| Crystal | Symmetry | System | Functional | Remark | net magnetization [μB/atom] | lab value |
|---|---|---|---|---|---|---|
| MgVOF₃ | C222₁ | - | r2SCAN meta-GGA | - | 0.33 | - |
| Co₂Al₃Sn | Fd3̄m | - | GGA-PBE | - | 0.00 | - |
| Mn₂FeCo | P4mm | +0.75% biaxial strain parallel to (110) | GGA-PBEsol | - | 1.69 | - |
| Y₃Mn₂Bi₃O₁₄ | R3̄m | - | r2SCAN meta-GGA | - | 0.01 | - |
| Ag6FeO4 | P63mc | - | PBE+U | - | 0.00 | - |
| rutile-type CrO₂ | - | (110)-plane biaxial strain: -2.4%, cell clamped out of plane | GGA-PBEsol | - | 0.67 | unstrained CrO2 (rutile, P42/mnm): saturation moment per atom 0.67 μB (0 K) |
| FeCo₃PtNi₃ | P4mm | ε_[001] = +1%, uniaxial | GGA-PBE | - | 1.27 | - |
| Sr₂RuMnO₆ | I4/m | - | r2SCAN meta-GGA | - | 0.10 | - |
| Cu3Au-type Ni₃Pt | - | - | DFT-LDA | - | 0.55 | saturation moment per atom 0.415 μB (Cu3Au type, 0 K, ordered state) |
| KFe₂BiAs | I4mm | +2.25% biaxial strain parallel to (100) | r2SCAN meta-GGA | - | 0.86 | - |
| Cr₂WMoN₄ | Pmm2 | - | r2SCAN meta-GGA | - | 0.46 | - |
| hübnerite (MnWO₄) | - | FM state | HSE06 hybrid DFT | - | 0.83 | - |
| cubic Mn₃Ga | Fm3̄m | +1% biaxial strain parallel to (001) | GGA-PBE | not the ground state | 0.98 | Mn3Ga (cubic D0_3, Fm-3m): saturation moment per atom 0.133 μB (film, 300 K, on V-buffered MgO, possible atomic disorder) |
| Sr₂CoSn₂O₇ | P4̄2₁m | - | PBE+U | - | 0.00 | - |
| calcite-type MnCO₃ | - | - | PBEsol+U | not the ground state | 1.00 | - |
| Sr₂FeWO₆ | Fm3̄m | - | GGA-PBEsol | - | 0.40 | - |